Simulation summary

CH3O on the Si-terminated IrSi(011) surface (axes b < a < c) by rev-vdW-DF2 -> net atoms-in-molecules (AIM) charge of the adsorbate -0.79 e, change in work function due to adsorption of one adsorbate per 1.57 nm² -0.10 eV, harmonic ν_max of the adsorbate 3019 cm-1
N_O in amorphous In-Zn oxide (In:Zn = 1:2), at an O site originally bonded to Zn at 1.88 Å, Zn at 1.92 Å, Zn at 1.94 Å, Zn at 2.12 Å by r2SCAN (remark: a learned potential made the glass; not checked against measurements, and a related check on crystals missed; a single hole may be bound too weakly; one site in one model) -> (+/0) CTL below the CBM 0.51 eV, (+/0) CTL above the VBM 0.40 eV
amorphous InGaZnO4, O atom (bonded to 1 Ga and 2 Zn; to 2 Ga and 2 Zn without the defect; 3.06 Å from the defect) at an O vacancy (charge +2; the missing O was bonded to 1 Ga and 3 Zn; nearest metals Zn at 2.1 Å, Zn at 2.6 Å, Zn at 2.7 Å, Ga at 2.9 Å and In at 3.5 Å) by r2SCAN (remark: not checked against measurements; a learned potential made the glass; without the cell's charged background, about 0.2 eV higher per unit of positive charge; with the core hole its sign may differ) -> initial-state O 1s core-level binding energy shift relative to the O average in the defect-free film -0.34 eV, O 1s BE shift (initial state only, same atom, defective minus pristine) -0.51 eV
the gas-phase ion-pair formation e⁻ + ZrCl2Br → ZrClBr⁺ + Cl⁻ + e⁻ by B2GP-PLYP-D3(BJ)//ωB97X-D3(BJ) (remark: not checked against measurements) -> thermochemical threshold at 0 K 8.94 eV
Al(C2H5)2(CH3O) surface species on an Al3Ta(110) slab with aluminum termination by rev-vdW-DF2 (remark: some starts fell apart, so it may be short-lived) -> internal Al-O bond length of the adsorbate 1.88 Å, internal C-O bond length of the adsorbate 1.43 Å
Cd_i in amorphous InGaZnO4, charge +2, Fermi level at mid-gap, mean over cells' lowest sites by r2SCAN (remark: not checked against measurements; a learned potential made the glass; the glass settled further in some cells) -> formation energy with μ_Cd = E(bulk Cd) -2.04 eV, solution energy relative to a free Cd atom -3.11 eV
gaseous Rh(C2H4)2, name: bis(ethylene)rhodium by ωB97M-V//ωB97X-D3(BJ) (remark: a ground state's spin is unsure) -> E(cation//cation) − E(cation//neutral) -0.22 eV
MFM capacitor at V = 0 (film: Pca21 ZrO2 (001), both electrodes: W (110)), 6 cation planes thick, bcc W strained to fit the film, abrupt single-domain model, polarization counted from cubic fluorite by r²SCAN+rVV10 (remark: not checked against measurements; the film is so thin that its interfaces distort its middle) -> out-of-plane polarization change ΔPz from cubic fluorite to the film-center structure at zero field 57.0 μC/cm², mid-film electric displacement 57.6 μC/cm², out-of-plane strain εzz in the middle of the film (vs. bulk at the same in-plane lattice constants) -0.4 %
Al vacancy on Al-terminated θ-CuAl2(001), ideal cut, lowest-energy termination by PBEsol + transition-state theory with r²SCAN vibrations (remark: the same calculation in r2SCAN missed its lab check on pure metals' adatoms) -> lg D_defect (D in cm²/s, 300 °C) -7.9, log10 of the surface mass-transport diffusivity δD (cm³/s) at 100 °C, stoichiometric crystal -28.3, log10 of the surface mass-transport diffusivity δD (cm³/s) at 300 °C, stoichiometric crystal -21.7, log10 of the surface mass-transport diffusivity δD (cm³/s) at 400 °C, stoichiometric crystal -19.9
gaseous SiEtF3, name: ethyltrifluorosilane by binary-encounter-Bethe (BEB) theory on Hartree-Fock orbitals with an ωB97M-V threshold (remark: not checked against measurements) -> σ_ion (total, electron impact, 200 eV) 8.49 Å², σ_ion (total, electron impact, 500 eV) 5.36 Å², σ_ion (total, electron impact, 1000 eV) 3.35 Å²
amorphous SiBCN (hydrogen content 8 at.%, cell composition Si28B24N54C8H10), reaction Si-C + H2O → Si-OH + H-C of one molecule with one Si-C bond, at one 1.93 Å bond picked for a low transition state, with the attacked Si bonded to 3 N and 1 C, and the leaving C to 2 B and 2 Si at angles of 95°, 112° and 129° to the bond by r²SCAN+rVV10 (remark: the glass is a bond-switching model; other bonds change too; this glass's gap and easiest reactions may be those of defects; a higher saddle may lie on the way) -> change in zero-point energy from the isolated gas molecule and empty glass to the transition state 0.13 eV
CH2C(C)CH2* on the N-terminated ε-TaN(10-11) surface by rev-vdW-DF2 -> shortest C-Ta distance (adsorbate C, surface Ta) 2.15 Å, longest intra-adsorbate C-C bond length 1.49 Å, d_max(C-H) within the adsorbate 1.10 Å
Ti(OMe)4 adsorbed on bare Si(100), with buckled dimers (p(2×2)), coverage 0.85 per nm², intact by RPBE-D3//r²SCAN+rVV10 (remark: the same calculation in r2SCAN+rVV10 missed its lab check; counts from the monomer, though the vapour can be largely dimers) -> E_ads (negative for stable adsorption) -2.04 eV
Cu/Ir(111) (single adatom, 3% biaxial compression) by r²SCAN+rVV10 -> shortest adatom–Ir bond length at the saddle point of the hop with the lowest activation energy 2.43 Å, height above the topmost atom of the clean surface at the saddle point of the lowest-barrier hop 2.02 Å, q_Bader(TS), lowest-barrier hop 0.32 e, adatom local spin magnetic moment, magnitude, by Hirshfeld analysis at the saddle of the minimum-barrier hop 0.00 μ_B
single Ni adatom on a free-standing pristine 1T-SnS2 monolayer by r²SCAN+rVV10 (remark: this method missed its lab check) -> depth of the deepest binding site below the free-atom energy (positive if bound) 4.37 eV, ETS (through-sheet penetration, free atom = 0) -2.17 eV, lowest-energy-site energy with respect to bulk nickel 0.48 eV, E_f of the penetration transition state (μ_Ni = bulk Ni) 2.68 eV
polar orthorhombic (Pca21) Hf0.5Zr0.5O2 with Mg on 6.25% of the cation sites and compensating vacancies on 3.12% of the O sites, (001) film at +2% biaxial strain, one quasi-random Hf15Zr15Mg2O62 cell, single domain, axis 1 the long one and 3 along the polarization as counted from fluorite by r²SCAN+rVV10 (remark: not checked against measurements) -> piezoelectric coefficient e33 -1.40 C/m², piezoelectric coefficient e31 -1.97 C/m², piezoelectric coefficient e32 -1.44 C/m², piezoelectric coefficient e15 -0.26 C/m², piezoelectric coefficient e24 0.54 C/m²
clean Cu(111), bis(cyclopentadienyl)ruthenium adsorbed on a full inhibitor layer of acetic acid (bound by AcOH → C2H3O2* + ½ H2; 6.7 per nm²), 1.48 nm² cell by transition-state theory on optB88-vdW//r²SCAN+rVV10 (remark: not checked against measurements; with estimated vibrations) -> log10(k_des/s⁻¹) for molecular desorption at 150 °C 11.1, log10(k_des/s⁻¹) for molecular desorption at 250 °C 12.1, log10(k_des/s⁻¹) for molecular desorption at 350 °C 12.8
o-HfO2 [Pca2_1, no. 29], H interstitial, net spin 1 μB at charge 0 and 0 μB at charge -1, in a metastable form at charge 0 by HISS (remark: one charge is never the lowest (negative U); such values missed their lab check) -> vertical luminescence energy for conduction-band electron capture, initial defect charge 0 1.23 eV, vertical optical transition energy for electron ionization at q = -1 5.85 eV, classical (Franck-Condon) emission energy for radiative hole capture at charge -1 1.12 eV, vertical photoionisation energy for hole release from charge state 0 5.74 eV
MoO(OH)Br2 on β-Mo2N(001) with both Mo and N atoms in the terminating layer by rev-vdW-DF2 -> net atoms-in-molecules (AIM) charge of the adsorbate -1.24 e, change in work function due to adsorption of one adsorbate per 1.08 nm² 0.19 eV, harmonic ν_max of the adsorbate 3568 cm-1
CH3C(C)C(C)CH3* → 2 CH3CC* on the Ru/Si-terminated (110) surface of CsCl-type RuSi by rev-vdW-DF2 (remark: this method missed its lab check) -> activation energy (Ea) relative to the adsorbed reactant state 1.86 eV
otherwise H-saturated Ge(110), reaction Cl* + H* → HCl(g) (recombinative desorption) at two bonded surface atoms (Ge-Cl and Ge-H), 1.36 nm² cell by r²SCAN+rVV10 -> ΔE_ZPE of activation -0.09 eV, change in zero-point energy on reaction to the separated products -0.06 eV
slab model of the monoclinic Hf0.5Zr0.5O2 (001) surface (P21/c, free-standing, 8 cation layers), Hf and Zr in alternate planes, with 2 × (O replaced by 2 F) on each face per 27 Å² cell by one-shot HSE06 on r²SCAN+rVV10 orbitals and geometries (remark: not checked against measurements; the k-mesh can miss a band edge) -> E_vac − E_CBM(bulk) at the surface with the higher vacuum level 4.69 eV, bulk-referenced electron affinity (lower-vacuum-level side) 4.61 eV
F on O's site in amorphous In-Ga-Zn oxide (In:Ga:Zn = 2:1:2), at an O site originally bonded to Ga at 1.90 Å, In at 2.04 Å, In at 2.11 Å by DD-PBE0 (remark: a learned potential made the glass; not checked against measurements; one site in one model) -> O vacancy filling energy relative to ½F2 (q = 0 empty, q = +1 filled, EF at the CBM, negative if exothermic) -3.71 eV, O vacancy filling energy relative to ½F2 (q = +2 empty, q = +1 filled, EF at the CBM, negative if exothermic) -4.14 eV
the gas-phase dissociative ionization e⁻ + RuMe3 → RuMe2⁺ + CH3 + 2 e⁻ by PBE0-D3(BJ)//ωB97X-D3(BJ) (remark: not checked against measurements) -> thermochemical threshold at 0 K 9.67 eV